At the r²SCAN level, CuAu (space group Pmma) shows an ε2^inter(0.5 eV) of 62, an ε2^inter(0.75 eV) of 26, an ε2^inter(1 eV) of 11, an ε2^inter(1.25 eV) of 5.1, an ε2^inter(1.5 eV) of 3.3 and an ε2^inter(2 eV) of 8.1.

At the r²SCAN level, Y2PdSn3 (space group Cm, No. 8) shows an ε2^inter(3 eV) of 15 and an ε2^inter(5 eV) of 8.2.

At the r²SCAN level, MoPd6Sn (space group P4/mmm, No. 123) shows an ε2^inter(3 eV) of 17 and an ε2^inter(5 eV) of 6.2.

At the r²SCAN level, WMo3 (space group R-3m, No. 166) shows an ε2^inter(3 eV) of 24 and an ε2^inter(5 eV) of 26.

At the r²SCAN level, LaMgAg4Zn2 (space group R-3m) shows an ε2^inter(0.5 eV) of 111, an ε2^inter(0.75 eV) of 69, an ε2^inter(1 eV) of 43, an ε2^inter(1.25 eV) of 26, an ε2^inter(1.5 eV) of 17 and an ε2^inter(2 eV) of 11.

At the r²SCAN level, Y2Pt4Ga3Sn (space group P-4m2, No. 115) shows an ε2^inter(3 eV) of 9.0 and an ε2^inter(5 eV) of 7.4.

According to r²SCAN, La2YGaN (space group P4/mmm, No. 123) has an ε2^inter(3 eV) of 10 and an ε2^inter(5 eV) of 8.9.

At the r²SCAN level, SrAl4 (space group I4/mmm, No. 139) shows an ε2^inter(3 eV) of 23 and an ε2^inter(5 eV) of 3.7.

At the r²SCAN level, LaYPt2Ge4 (space group Immm, No. 71) shows an ε2^inter(0.5 eV) of 34, an ε2^inter(0.75 eV) of 28, an ε2^inter(1 eV) of 16, an ε2^inter(1.25 eV) of 18, an ε2^inter(1.5 eV) of 19 and an ε2^inter(2 eV) of 18.

At the r²SCAN level, Sc6RhIr5 (space group Cmmm) shows an ε2^inter(0.5 eV) of 95, an ε2^inter(0.75 eV) of 89, an ε2^inter(1 eV) of 61, an ε2^inter(1.25 eV) of 39, an ε2^inter(1.5 eV) of 23 and an ε2^inter(2 eV) of 11.

According to r²SCAN, Pd3AgBi (space group P21/m) has an ε2^inter(0.5 eV) of 60, an ε2^inter(0.75 eV) of 45, an ε2^inter(1 eV) of 38, an ε2^inter(1.25 eV) of 33, an ε2^inter(1.5 eV) of 24 and an ε2^inter(2 eV) of 18.

According to r²SCAN, molybdenum tetraphosphide (MoP4) (space group C2/c, No. 15) has an ε2^inter(3 eV) of 12 and an ε2^inter(5 eV) of 17.

According to r²SCAN, Cu2Au5Al (space group Pbam) has an ε2^inter(3 eV) of 8.5 and an ε2^inter(5 eV) of 5.0.

According to r²SCAN, Ba2AlGe2 (space group Ibam, No. 72) has an ε2^inter(0.5 eV) of 16, an ε2^inter(0.75 eV) of 6.4, an ε2^inter(1 eV) of 4.9, an ε2^inter(1.25 eV) of 6.2, an ε2^inter(1.5 eV) of 6.6 and an ε2^inter(2 eV) of 12.

At the r²SCAN level, Sr2Cu6As3 (space group P-62m, No. 189) shows an ε2^inter(3 eV) of 9.8 and an ε2^inter(5 eV) of 6.0.

According to r²SCAN, Ca3LaS4 (space group Cmmm, No. 65) has an ε2^inter(0.5 eV) of 0.07, an ε2^inter(0.75 eV) of 0.15, an ε2^inter(1 eV) of 1.4, an ε2^inter(1.25 eV) of 0.74, an ε2^inter(1.5 eV) of 0.39 and an ε2^inter(2 eV) of 0.82.

According to r²SCAN, La2CoPd3Ge4 (space group P4mm, No. 99) has an ε2^inter(3 eV) of 9.7 and an ε2^inter(5 eV) of 7.8.

According to r²SCAN, MnAu5Zn4 (space group P4/mmm, No. 123) has an ε2^inter(3 eV) of 10 and an ε2^inter(5 eV) of 4.4.

At the r²SCAN level, Er2Pt (space group Pnma, No. 62) shows an ε2^inter(0.5 eV) of 73, an ε2^inter(0.75 eV) of 39, an ε2^inter(1 eV) of 21, an ε2^inter(1.25 eV) of 15, an ε2^inter(1.5 eV) of 13 and an ε2^inter(2 eV) of 18.

According to r²SCAN, Nb13Au3 (space group Pmmm, No. 47) has an ε2^inter(3 eV) of 15 and an ε2^inter(5 eV) of 11.

At the r²SCAN level, Ca2Pd4SnGe3 (space group P-4m2, No. 115) shows an ε2^inter(0.5 eV) of 56, an ε2^inter(0.75 eV) of 57, an ε2^inter(1 eV) of 41, an ε2^inter(1.25 eV) of 31, an ε2^inter(1.5 eV) of 19 and an ε2^inter(2 eV) of 10.

At the r²SCAN level, Hf2C (space group Fd-3m, No. 227) shows an ε2^inter(3 eV) of 7.5 and an ε2^inter(5 eV) of 8.5.

According to r²SCAN, YRu2 (space group P63/mmc) has an ε2^inter(0.5 eV) of 69, an ε2^inter(0.75 eV) of 66, an ε2^inter(1 eV) of 51, an ε2^inter(1.25 eV) of 44, an ε2^inter(1.5 eV) of 42 and an ε2^inter(2 eV) of 34.

At the r²SCAN level, Hf4NiPt (space group I422, No. 97) shows an ε2^inter(3 eV) of 12 and an ε2^inter(5 eV) of 7.3.

According to r²SCAN, La2CuGa3 (space group Pmm2, No. 25) has an ε2^inter(0.5 eV) of 62, an ε2^inter(0.75 eV) of 52, an ε2^inter(1 eV) of 33, an ε2^inter(1.25 eV) of 19, an ε2^inter(1.5 eV) of 12 and an ε2^inter(2 eV) of 12.

At the r²SCAN level, BaPd4Sn12 (space group Im-3) shows an ε2^inter(0.5 eV) of 148, an ε2^inter(0.75 eV) of 91, an ε2^inter(1 eV) of 57, an ε2^inter(1.25 eV) of 37, an ε2^inter(1.5 eV) of 28 and an ε2^inter(2 eV) of 25.

At the r²SCAN level, V4GaC2Sb (space group P-6m2, No. 187) shows an ε2^inter(0.5 eV) of 53, an ε2^inter(0.75 eV) of 57, an ε2^inter(1 eV) of 60, an ε2^inter(1.25 eV) of 34, an ε2^inter(1.5 eV) of 24 and an ε2^inter(2 eV) of 21.

At the r2SCAN+rVV10 level, NaCdBi (space group P6_3mc, No. 186) shows an ε2^inter(3 eV) of 16 and an ε2^inter(5 eV) of 6.1.

According to r²SCAN, BaMg2Ga4Al (space group R-3m, No. 166) has an ε2^inter(3 eV) of 12 and an ε2^inter(5 eV) of 2.9.

At the r²SCAN level, ScMnRhPt (space group F-43m, No. 216) shows an ε2^inter(3 eV) of 10 and an ε2^inter(5 eV) of 10.

At the r²SCAN level, CmPt2 (space group Fd-3m) shows an ε2^inter(0.5 eV) of 47, an ε2^inter(0.75 eV) of 59, an ε2^inter(1 eV) of 39, an ε2^inter(1.25 eV) of 31, an ε2^inter(1.5 eV) of 23 and an ε2^inter(2 eV) of 28.

According to r2SCAN+rVV10, TaNi2TeSe (space group Pnma, No. 62) has an ε2^inter(3 eV) of 13 and an ε2^inter(5 eV) of 7.3.